First-principles data

Co2GeSi [P21, #4], (001) facet, d_slab = 9.1 Å by PBEsol → workfunction 4.60 eV
Al2ScInO6 [P21/c, #14], (010) facet, d_slab = 10.3 Å by r²SCAN+rVV10 → surface energy γ 1.22 J/m2
TaPb2ScO6 [Pmm2, #25], bismuth dopant on a lead site (Bi_Pb), substitution level 1/8 by PBE (remark: doubtful: it includes the strain energy of another functional's geometry) → energy of substitution 1.88 eV
B2O3 [R-3c], sheet, 2 layers by rev-vdW-DF2 → electron affinity χ 2.38 eV
Ti2LaKO6 [P4/mmm, #123], neutral missing titanium atom (v_Ti), supercell size: 40 atoms by r²SCAN (remark: doubtful) → net spin magnetization integrated over the cell 4 μ_B
Ta2WMo2C5 [P3m1], Bi substituting for W, 1 in 4 by vdW-DF-cx (remark: doubtful: it includes the strain energy of another functional's geometry) → energy of substitution 7.68 eV
GaSb, (110) film, around 11 angstroms thick, outermost antimony swapped out for phosphorus by PBE → average nearest-neighbor distance ⟨dNN⟩ 2.533 angstrom, thickness t measured between outermost atomic centres 8.523 angstrom, nearest-neighbour separation between a substitutional atom and the host film 2.384 angstrom
2H-SnS2, sheet, layer count 3 by PBE+D3(BJ) → me* 0.39 m₀
IrCoCu2Al4 [Cmm2] by r²SCAN → near-Fermi-level density of states (DOS, window half-width ≈ 0.4 eV) 0.091 states/eV per atom
Sc3Ga5BAl3N12 [P31m, #157] by PBEsol → K0 182 GPa
PbAu2P2 [Cmcm, #63], magnesium dopant on a gold site (Mg_Au) (2-fold site), substitution level 1/12 by PBEsol → energy of substitution -0.09 eV
Sn3GeSe4 [Cm, #8], sheet, layer count 2 by HSE06 (remark: doubtful) → E_vac − E_VBM 3.90 eV
Nb5TaN6 [Pmm2, #25] by PBEsol → lattice parameter a 2.930 angstrom, unit-cell parameter b 8.563 angstrom, lattice parameter c 5.073 angstrom
wurtzite AlAs [P63mc, #186] by r²SCAN+D3(BJ)-ATM → Voigt–Reuss–Hill shear modulus 43.85 GPa, polycrystalline Young's modulus (Hill) 110.8 GPa, elastic tensor component C11 142.5 GPa, elastic tensor component C12 53.02 GPa, elastic tensor component C13 36.41 GPa, elastic tensor component C33 164.1 GPa [experimental value: AlAs (F-43m): shear modulus = 44 GPa, Young's modulus = 116 GPa]
Sb2S3 [R-3m, #166], sheet, layer count 2 by HSE06 → E_vac − E_VBM 5.86 eV
Li8H6O6BrCl [Pm] by PBE → alloy formation enthalpy from the P21/m parent compounds Li4H3O3Br and Li4H3O3Cl 1.160 meV per atom
ilmenite NiTiO3 [R-3] by r²SCAN (remark: not the ground state) → largest single-site spin moment (m_max) 1.627 μ_B [experimental value: ordered moment = 2.3 μB (for Ni, neutron diffraction)]
Sn4S3Se5 [Pm, #6], sheet, layer count 2 by r²SCAN+D3(BJ) (remark: doubtful) → me* 0.34 m₀
Cd3ZnK4O6 [P1, #1] by PBE (remark: doubtful: it includes the strain energy of another functional's geometry) → alloy formation enthalpy from the P21/c parent compounds K2Cd2O3 and K2Zn2O3 2.161 meV per atom
Zn12V2TiHf [I4/mmm, #139] by PBE → K0 108 GPa
Co2CaP2 [I4/mmm, #139], (100) facet, d_slab = 3.8 Å by PBEsol → calculated bandgap energy 0.00 eV
TiZrP2Cl2, sheet by r²SCAN (remark: doubtful) → electron affinity χ 4.84 eV
GaIn2Sb3 [P3m1, #156], (11-20) facet, d_slab = 6.8 Å by r²SCAN → calculated minimum direct band gap 0.747 eV
orthorhombic CrB, (001) facet, d_slab = 14.5 Å by PET-OMat-S (machine-learned potential) → surface energy γ 3.89 J/m2
B20 RuGe [P213, #198], phosphorus dopant on a germanium site (P_Ge), substitution level 1/16 by PBEsol → lattice parameter a 4.826 angstrom, average distance from the impurity site to the 13 nearest atoms 2.764 angstrom, volumetric strain based on volume per atom -0.240 %
Pb2SSe [Pmn21], (100) surface, 6.4 Å film by MACE-MPA-0 (machine-learned potential) → surface energy γ 0.38 J/m2
Sn3TeSSe4, sheet by PBEsol (remark: doubtful) → electron affinity χ 5.21 eV
VTi2Zr3C6 [C2/m, #12], (010) facet, d_slab = 9.6 Å by PET-OMAD-S (machine-learned potential) → surface energy γ 3.34 J/m2
MoWTe4 [P21/m, #11], antimony dopant on a tellurium site (Sb_Te) (site 1 of 4), 6.25% Sb doping by PBE → near-Fermi-level density of states (DOS, window half-width ≈ 0.4 eV) 0.321 states/eV per atom
cotunnite-type CaH2, neutral hydrogen self-interstitial (H_i), supercell size: 24 atoms by rSCAN → net spin magnetization integrated over the cell 1 μ_B, largest single-site spin moment (m_max) 0.088 μ_B
GeSnO4 [Cmmm, #65], (010) facet, d_slab = 10.0 Å by PBE → surface energy γ 1.00 J/m2
ZrHfS3Se [Cm, #8], sheet, layer count 2 by LAK → E_vac − E_VBM 6.42 eV